| Compound | Space group | Method | Remark | Heat of formation [eV/atom] |
|---|---|---|---|---|
| ordered Ge₀.₅Si₀.₅O₂ | No. 164 | DFT (r2SCAN) | - | -2.31 |
| Cl₂SeSi | No. 12 | DFT (LDA) | doubtful: it includes the strain energy of another functional's geometry | -0.36 |
| NaAuB2Te4 | I422 | DFT-PBEsol | - | 0.16 |
| chalcopyrite AgAlS₂ | No. 122 | PET-MAD-S 1.6 (machine-learned potential) | - | -0.93 |
| GaIn₃P₃Sb | No. 6 | DFT (LDA) | - | -0.16 |
| HoCoSi | Pnma | DFT-PBE | - | -0.74 |
| N₃Ti₂Zr | No. 15 | PET-OMat-S (machine-learned potential) | - | -1.75 |
| Ge₂Ni₅PtSi₄ | No. 6 | DFT-PBEsol | - | -0.45 |